rev-vdW-DF2//r²SCAN+rVV10 run on pristine Ru(10-10), reaction SiMe3(NMe2) → C5H14NSi* + H* (by C-H scission; SiMe3(NMe2) = (dimethylamino)trimethylsilane), 0.92 nm² cell (remark: not checked against measurements; its electronic state is in doubt; r2SCAN+rVV10's magnetism here may be an artefact) finished: reaction energy (from the separated reactants to the adsorbed products, with the surface annealed) = -2.08 eV
r²SCAN run on amorphous In-Ga-Zn oxide (In:Ga:Zn = 1:2:1), O atom (bonded to 1 In and 2 Ga; 3.86 Å from the defect) at interstitial H (charge +1; as a hydroxyl; nearest metals In at 2.7 Å, Ga at 2.9 Å, In at 2.9 Å, Ga at 3.2 Å and Ga at 3.3 Å) (remark: not checked against measurements; a learned potential made the glass; includes a lasting rearrangement of the glass; without the cell's charged background, about 0.2 eV higher per unit of positive charge; with the core hole its sign may differ) finished: initial-state O 1s binding-energy shift (relative to its element's mean in the defect-free film) = 0.31 eV, initial-state O 1s binding-energy shift (relative to the same atom without the defect) = 0.04 eV
PBE0-D3(BJ) on r²SCAN+rVV10 geometries run on amorphous SiOCN with 11% H (modelled as Si40O40N18C10H14), one triplet O2 molecule, at one cell's bottleneck, in a ring of 11 Si, 1 C, 3 N and 7 O atoms, centred 2.2 Å from the nearest atom of the undisturbed glass, closest contact O to H 2.36 Å (remark: not checked against measurements; the glass is a bond-switching model; the search can miss sites where the gas takes an electron or reacts) finished: barrier to permeation (highest point of the easiest path through the glass, relative to the free gas) = 0.11 eV, barrier to diffusion (highest point of the easiest path through the glass, relative to the lowest site) = 0.34 eV
r²SCAN+rVV10 run on hydroxylated monoclinic ZrO2(-111), with 4.5 bridging OH per nm², bis(ethylcyclopentadienyl)ruthenium adsorbed on a full inhibitor layer of acetylacetone (enol) (bound by Hacac + OH* → C5H7O2* + H2O; 3.0 per nm²), 1.33 nm² cell finished: shortest distance from the molecule's H to an inhibitor's H = 2.16 Å, height of the precursor's Ru above the undisturbed layer's top heavy atom = 2.3 Å, net Bader charge of the adsorbed molecule = 0.00 e
r²SCAN+rVV10 run on amorphous SiBCN with 8% H (modelled as Si28B24N54C8H10), one HF molecule, at one cell's lowest site, centred 2.51 Å from the nearest atom of the undisturbed glass, closest contact H to N 1.53 Å, at rest (remark: the glass is a bond-switching model; for the intact gas, which may also react with the glass) finished: harmonic wavenumber of the guest with the glass held still (highest mode) = 2430 cm-1, harmonic wavenumber of the guest with the glass held still (2nd highest mode) = 1070 cm-1, harmonic wavenumber of the guest with the glass held still (3rd highest mode) = 1030 cm-1, harmonic wavenumber of the guest with the glass held still (4th highest mode) = 270 cm-1, harmonic wavenumber of the guest with the glass held still (5th highest mode) = 70 cm-1, harmonic wavenumber of the guest with the glass held still (6th highest mode) = 50 cm-1
HISS + one-dimensional multiphonon theory with HSE06 coupling run on alpha-quartz SiO2 (space group P3221), H interstitial defect neighboring a Hf dopant on a Si site, net spin 1 μB at charge 0 and 0 μB at charge -1, in a metastable form at charge 0 (remark: one charge is never the lowest (negative U); one vibration describes it poorly; other routes probably dominate; depends on where the coupling is taken; such values missed their lab check badly, and real capture can be far faster) finished: direct multiphonon capture cross-section at 300 K (hole capture at charge -1) = 3e-21 cm²
r²SCAN+rVV10 + harmonic transition-state theory on rescaled r²SCAN geometries and vibrations run on HfN (space group Fm-3m), F migration by the interstitial mechanism, under 1 bar each of HF and H2, as if the solution stayed dilute and no compound formed (remark: not checked against measurements) finished: log10 of the permeability in atoms/(m s) (100 °C) = -46.0, log10 of the permeability in atoms/(m s) (400 °C) = -17.7, log10 of the permeability in atoms/(m s) (800 °C) = -4.5
PBEsol run on the Al adatom on fcc Al(100), ideal cut (remark: the same calculation in r2SCAN missed its lab check) finished: migration barrier = 0.28 eV, activation energy of diffusion, formation plus migration = 0.79 eV